Computed values

GGA-PBEsol gives NaGa₄ in I4/mmm (-2.4% biaxial strain parallel to (001)) an electronic DOS in a window of about ±0.2 eV centered on the Fermi energy of 0.193 states/eV per atom, an E_strained − E_unstrained of 7.824 meV per atom and a half-trace of the in-plane stress tensor (compression negative) of -2.732 GPa.

DFT-LDA gives an isolated sheet of W₂Te₃S a computed band gap Eg of 1.2 eV.

Stillinger-Weber (force field) predicts that CdHgZn₂Te₄ in I-4 has an arithmetic mean of the Voigt and Reuss shear moduli of 18.59 GPa, a Young's modulus (Voigt–Reuss–Hill average) of 49.34 GPa, a C11 of 66.53 GPa, a C12 of 35.90 GPa, a C13 of 38.71 GPa and a C33 of 68.49 GPa.

GGA-PBE gives HfTiN₂O in Cm ([100], [010] shear strain component = +3.38%) (remark: doubtful: the cells may differ in a second way, such as a distortion that only some of them made, so their differences needn't come from the stated change) an average electron effective mass of 2.12 m_0.

SCAN gives NiCoO₂ in R-3m (remark: doubtful) an electronic DOS in a window of about ±0.2 eV centered on the Fermi energy of 0.180 states/eV per atom.

rev-vdW-DF2 gives Ge₂SbGaTe₅ in P3m1 (+1% biaxial strain parallel to (0001)) an a-axis lattice constant of 4.242 Å, a cell parameter along the c axis of 16.53 Å, a mass per unit volume of 6.283 g/cm^3, an average nearest-neighbor distance of 2.940 Å, a shortest center-to-vertex distance in the Ge coordination polyhedron of 2.947 Å and a largest Ge–ligand distance in the first coordination shell of 3.006 Å.

GGA-PBE gives AlPO₄ in P2₁ (-1.5% biaxial strain parallel to (010)) an E_strained − E_unstrained of 1.412 meV per atom and a half-trace of the in-plane stress tensor (compression negative) of -0.809 GPa.

GGA-PBEsol gives SbBiCl₄I₄ in Pmmm an electronic DOS in a window of about ±0.2 eV centered on the Fermi energy of 0.684 states/eV per atom.